Y2Si2O7 [#62]; r²SCAN; energy spacing of the two uppermost valence bands 0.00 eV
Li6OF4 [#63]; r²SCAN; energy spacing of the two uppermost valence bands 0.00 eV
Ag3BS3 [#15]; r²SCAN; energy spacing of the two uppermost valence bands 0.00 eV
C13H9AgN4O3 [#9]; r²SCAN+rVV10; energy spacing of the two uppermost valence bands 0.00 eV
C10H6CdN10O6 [#15]; r²SCAN+rVV10; energy spacing of the two uppermost valence bands 0.00 eV
Sr7SiN6 [Pbcn]; r²SCAN; energy spacing of the two uppermost valence bands 0.00 eV
LaP2 [#9]; r²SCAN; energy spacing of the two uppermost valence bands 0.18 eV
Ca4P2Te [#227]; r²SCAN+rVV10; energy spacing of the two uppermost valence bands 0.00 eV
Ca2YPaSb4 [P2/m]; r²SCAN+rVV10; energy spacing of the two uppermost valence bands 0.00 eV
C22H36N4O12 [P-1]; r²SCAN+rVV10; energy spacing of the two uppermost valence bands 0.05 eV
SrGeSe2 [#26]; r²SCAN+rVV10; energy spacing of the two uppermost valence bands 0.00 eV
RbK2PbCl5 [#71]; r²SCAN+rVV10; energy spacing of the two uppermost valence bands 1.32 eV
K3Pr2HoO6 [#12]; r²SCAN; energy spacing of the two uppermost valence bands 0.00 eV
davidlloydite (Zn3(AsO4)2·4H2O); r²SCAN; energy spacing of the two uppermost valence bands 0.01 eV
Al2Si2O7 [#12]; r²SCAN; energy spacing of the two uppermost valence bands 0.00 eV
orthorhombic CaTiO3 [Pnma]; r²SCAN; energy spacing of the two uppermost valence bands 0.00 eV